First-principles data

Q: What does DFT (PBEsol) give for neutral interstitial H in ZrCuSiP in P4/nmm, no. 129 (32-site supercell, all Δμ = 0 relative to the elemental phases)?
A: The formation energy E_f is 0.76 eV.

Task: estimate the PET-OMAD-S (machine-learned potential) result for a neutral Ge-on-Te antisite defect in rhombohedral germanium telluride (in-plane strain: -1.5% biaxial, plane: (0001), cell size: 32 atoms, μ_Ge at the Ge-rich limit).
Answer: formation energy E_f 0.85 eV